DFT results

We ran PBEsol on r²SCAN geometries on the recoil ejection of HfBr from the surface of initially bare amorphous HfO2, then modified (O replaced by 2 Br: 2.5 per nm²) (kick along the outward normal to the group HfBr as a whole with ligands that it shared with its neighbours, which has 3 Hf-O, 3 Hf-Br and 1 Br-Hf bonds to the surface and whose Hf lies 1.62 Å below the highest atom, 1.19 nm² cell at 0 K) (remark: not checked against measurements; a learned potential made the glass) and found that its frozen-fragment dissociation energy for loss of neutral HfBr is 18.32 eV.